[HSE06 on r2SCAN geometries] a-GaZnO (Ga:Zn = 1:1), Zn atom (neighbours O at 1.93, 1.95, 1.98 and 2.11 Å; H at 2.21 Å; nearest metal Ga at 2.98 Å; 2.21 Å from the defect) at interstitial H (charge 0; as H on metal; nearest metals Zn at 1.8 Å, Zn at 1.9 Å, Zn at 2.2 Å, Zn at 2.6 Å and Zn at 2.8 Å) (remark: a learned potential made the glass; the structure isn't a minimum in HSE06; the isotropic part lacks core polarization; this form is never the stable one in HSE06): isotropic ⁶⁷Zn hyperfine coupling constant = -19.3 MHz, principal value of A(⁶⁷Zn) with the smallest magnitude = -16.6 MHz, ⁶⁷Zn hyperfine principal value (intermediate in magnitude) = -20.0 MHz, largest-magnitude principal value of the ⁶⁷Zn hyperfine tensor = -21.3 MHz
[HSE06 on r2SCAN geometries] a-In–Ga–Zn–O with cation ratio In:Ga:Zn = 1:3:6, Zn atom (neighbours O at 1.90, 1.97 and 1.98 Å; nearest metal Ga at 2.79 Å; 1.99 Å from the defect) at an O vacancy (charge +1; the missing O was bonded to 1 Ga and 3 Zn; nearest metals Ga at 1.6 Å, Zn at 2.0 Å, Zn at 2.0 Å, Zn at 2.6 Å and Zn at 3.5 Å) (remark: not checked against measurements; a learned potential made the glass; the isotropic part lacks core polarization; this form is never the stable one in HSE06): isotropic ⁶⁷Zn hyperfine coupling constant = 83.9 MHz, principal value of A(⁶⁷Zn) with the smallest magnitude = 73.0 MHz, ⁶⁷Zn hyperfine principal value (intermediate in magnitude) = 79.9 MHz, largest-magnitude principal value of the ⁶⁷Zn hyperfine tensor = 98.7 MHz
[HSE06 on r2SCAN geometries] a-In–Ga–Zn–O with cation ratio In:Ga:Zn = 1:1:2, Zn atom (neighbours O at 2.03, 2.06, 2.08, 2.14 and 2.48 Å; nearest metal Zn at 2.93 Å; 2.38 Å from the defect) at interstitial H (charge 0; as H on metal; nearest metals Zn at 1.8 Å, Zn at 2.4 Å, Zn at 2.4 Å, Zn at 2.7 Å and Zn at 3.1 Å) (remark: a learned potential made the glass; the isotropic part lacks core polarization; this form is never the stable one in HSE06): isotropic ⁶⁷Zn hyperfine coupling constant = -11.5 MHz, principal value of A(⁶⁷Zn) with the smallest magnitude = -10.0 MHz, ⁶⁷Zn hyperfine principal value (intermediate in magnitude) = -12.0 MHz, largest-magnitude principal value of the ⁶⁷Zn hyperfine tensor = -12.5 MHz
[HSE06 on r2SCAN geometries] a-GaZnO (Ga:Zn = 1:5), Zn atom (neighbours O at 1.88, 1.88 and 1.99 Å; nearest metal Zn at 2.76 Å; 2.18 Å from the defect) at an O vacancy (charge +1; the missing O was bonded to 1 Ga and 3 Zn; nearest metals Ga at 1.7 Å, Zn at 1.9 Å, Zn at 2.2 Å, Zn at 2.7 Å and Zn at 3.3 Å) (remark: not checked against measurements; a learned potential made the glass; the structure isn't a minimum in HSE06; the isotropic part lacks core polarization; this form is never the stable one in HSE06): isotropic ⁶⁷Zn hyperfine coupling constant = 11.9 MHz, principal value of A(⁶⁷Zn) with the smallest magnitude = 8.0 MHz, ⁶⁷Zn hyperfine principal value (intermediate in magnitude) = 11.1 MHz, largest-magnitude principal value of the ⁶⁷Zn hyperfine tensor = 16.6 MHz
[LAK on r2SCAN geometries] amorphous InGaZnO4 quenched at 3 K/ps, Zn atom (neighbours O at 1.89, 1.92, 1.95 and 2.08 Å; nearest metal Ga at 3.15 Å; 2.8 Å from the defect) at interstitial H (charge 0; as H on metal; nearest metals Zn at 1.7 Å, Ga at 2.1 Å, Zn at 2.8 Å, Ga at 3.2 Å and In at 3.4 Å) (remark: a learned potential made the glass; the isotropic part lacks core polarization; this form is never the stable one in HSE06): isotropic ⁶⁷Zn hyperfine coupling constant = -4.3 MHz, principal value of A(⁶⁷Zn) with the smallest magnitude = -3.9 MHz, ⁶⁷Zn hyperfine principal value (intermediate in magnitude) = -4.4 MHz, largest-magnitude principal value of the ⁶⁷Zn hyperfine tensor = -4.6 MHz
[HSE06 on r2SCAN geometries] amorphous Ga-Zn oxide (Ga:Zn = 1:2), Zn atom (neighbours O at 1.90, 1.90, 1.98 and 2.22 Å; nearest metal Ga at 2.84 Å; 4.76 Å from the defect) at an O vacancy (charge +1; the missing O was bonded to 1 Ga and 2 Zn; nearest metals Ga at 1.7 Å, Zn at 2.0 Å, Zn at 2.3 Å, Ga at 3.2 Å and Ga at 3.5 Å) (remark: not checked against measurements; a learned potential made the glass; the isotropic part lacks core polarization; this form is never the stable one in HSE06): isotropic ⁶⁷Zn hyperfine coupling constant = 18.2 MHz, principal value of A(⁶⁷Zn) with the smallest magnitude = 17.0 MHz, ⁶⁷Zn hyperfine principal value (intermediate in magnitude) = 17.8 MHz, largest-magnitude principal value of the ⁶⁷Zn hyperfine tensor = 20.0 MHz
[HSE06 on r2SCAN geometries] a-InZnO (In:Zn = 1:5), Zn atom (neighbours O at 1.95, 1.98, 1.99 and 2.00 Å; nearest metal Zn at 2.77 Å; 3.06 Å from the defect) at interstitial H (charge 0; as H on metal; nearest metals Zn at 1.7 Å, Zn at 1.7 Å, Zn at 2.5 Å, Zn at 2.9 Å and Zn at 3.0 Å) (remark: a learned potential made the glass; the structure isn't a minimum in HSE06; the isotropic part lacks core polarization; this form is never the stable one in HSE06): isotropic ⁶⁷Zn hyperfine coupling constant = -5.8 MHz, principal value of A(⁶⁷Zn) with the smallest magnitude = -5.4 MHz, ⁶⁷Zn hyperfine principal value (intermediate in magnitude) = -5.6 MHz, largest-magnitude principal value of the ⁶⁷Zn hyperfine tensor = -6.5 MHz